Calculated properties

- Mo₂Ca₄K₄S₉ [No. 2]: r2SCAN meta-GGA formation energy -1.62 eV per atom
- CoSeBr₂ [No. 43]: r2SCAN+rVV10 formation energy -0.36 eV per atom